Formula & Symmetry & System & Functional & Cell volume per atom [A^3/atom] \\
\hline
CrC & Fm3̄m, No. 225 & -3% (001) biaxial strain & MACE-MPA-0 (machine-learned potential) & 7.9 \\
GaIn₃TeS₃ & Pm, No. 6 & +1% (001) biaxial strain & GGA-PBEsol & 24.7 \\